crystal	symmetry	system	method	remark	result	observed
monoclinic Co$_{2}$Pt$_{2}$Ni$_{3}$	Cm, no. 8	-	HSE	-	theoretical band gap 0.00 eV	-
rhombohedral Sc$_{3}$Ga$_{2}$Al$_{2}$N$_{7}$	R3m, no. 160	[11$\bar{2}$0] axis strained uniaxially by +1.2%	r²SCAN	doubtful: the result may have an error that comes from the set-up or the analysis	mean electron effective mass 0.45 electron masses	-
Ti4PtS10	C2/m	+2% biaxial strain in the (001) plane	r2SCAN+rVV10	-	volume 19.8 Å³ per atom	-
hexagonal dinickel germanide	P6$_{3}$/mmc, no. 194	-	MS2	doubtful: it includes the strain energy of another functional's geometry	formation energy -0.31 eV per atom	Ni2Ge (Pnma): formation enthalpy = -110.1 kJ/mol
monoclinic Ni$_{3}$Al$_{5}$	C2/m, no. 12	(001) plane strained biaxially by +3%	EAM (force field)	-	energy relative to the unstrained cell 14.39 meV/atom; mean in-plane stress, positive in tension 5.299 GPa	-
cubic PdPt$_{3}$Ga$_{8}$	Pm$\bar{3}$m, no. 221	-	GGA-PBEsol	doubtful	refractive index at 589 nm 1.168; refractive index at 193 nm 1.422	-
BaBiO3	Pm-3m	at 2 GPa	r²SCAN	-	reflectance at 589 nm 0.943 %; refractive index at 589 nm 1.195; extinction coefficient at 589 nm 0.087; refractive index at 193 nm 2.308; extinction coefficient at 193 nm 0.861	-
rhombohedral Sr$_{2}$La$_{2}$NiW$_{2}$O$_{12}$	R$\bar{3}$m, no. 166	-	r²SCAN	doubtful	hole mass (harmonic mean over directions) 4.873 m_e	-
tetragonal La$_{2}$Mn$_{3}$ZnGe$_{4}$	P$\bar{4}$m2, no. 115	-	GGA-PBEsol	-	volume 18.0 Å³ per atom	-
MoWFe2As4	Pm	-	GGA-PBEsol	-	net magnetic moment 0.48 μB per atom	-
rhombohedral In$_{2}$Ga$_{2}$AsSb$_{3}$	R$\bar{3}$m, no. 166	-	GGA-PBEsol	-	formation energy 0.00 eV per atom	-
tetragonal HfRh$_{4}$In$_{2}$Si	P4/mmm, no. 123	(001) plane strained biaxially by -1%	HSE	-	theoretical band gap 0.00 eV	-